First-principles data

According to a mean-field microkinetic model on RPBE//rev-vdW-DF2 (worse than guessing on published processes), thermal ALD of PtSi on Si-terminated PtSi(011) (axes b < a < c) from Pt(CH3)3Cp, then SiH3N(CH3)2 (doses: 10 Pa for 2 s then 100 Pa for 10 s, with 5 s purges) (remark: this model missed its lab check; the model has no sink for the precursor's carbon, so any that stays limits growth; saturation is unsure, as dense layers rebuild the surface; no growth of PtSi; that may be false, as this functional puts deposition too far uphill) has a net Pt GPC at 400 °C of 0.00 atoms/nm² and a net Si GPC at 400 °C of 0.00 atoms/nm².